First-principles data

| Compound | Space group | System | Method | Remark | Result |
|---|---|---|---|---|---|
| orthorhombic CsCuS(100) | Cmcm | thickness t = 10.5 Å | HSE06 | - | VBM depth below vacuum 2.89 eV |
| orthorhombic MoAs2 | Cmc21 | - | PBEsol | - | mean density of states in a window of roughly ±0.2 eV centred on EF 0.196 states/eV per atom |
| YCu4Ga8 | C2/m | neutral C interstitial, 26-atom cell, from the pure elements | r²SCAN+D3(BJ) | - | ΔEf 2.26 eV |
| Li6NCl3 | P-3m1 | neutral Li vacancy (next to 3 Li and 3 N), 40-atom cell | AM05 | - | net μ_spin per cell 1.003 μB; highest spin moment of any atom 0.262 μB |
| trigonal Rb2KRhCl6 | P-3m1 | - | PBEsol | - | formation energy per atom -1.52 eV per atom |
| Ba2SnAl | Cm | - | PBEsol | - | volume per atom 41.5 Å^3/atom |
| monoclinic Ta4BiS7 | Cm | middle impurity pair | r2SCAN | doubtful: it includes the strain energy of another functional's geometry | pair interaction energy E_int (negative values indicate attraction) 0.107 eV |
| orthorhombic ordered Sn0.5Si2Ge1.5C | Imm2 | - | r2SCAN | doubtful | mean density of states in a window of roughly ±0.2 eV centred on EF 0.114 states/eV per atom |